First-principles data

Task: estimate the DD-PBE0 on HSE06 geometries result for C on O's site in monoclinic HfO2 (space group P21/c) (charge -1, spin 1/2, on the O site with 4 Hf at a mean 2.20 Å, about C1 symmetry, nucleus: Hf with 6 O at 2.08 to 2.24 Å and 1 C at 2.20 Å, 2.2 Å from the atom with the most spin) (remark: this charge is never the stable one; the isotropic part lacks core polarization).
Answer: A_iso(¹⁷⁷Hf) -18.9 MHz and ¹⁷⁷Hf dipolar HFC A_dip (A∥ = A_iso + 2A_dip) -0.75 MHz